Calculated properties

monoclinic ordered Cd$_{0.75}$Zn$_{0.25}$S (Cm), -1.2% axial strain in the [100] direction by MACE-MPA-0 (machine-learned potential) => average volume per atom 24.6 Å³ per atom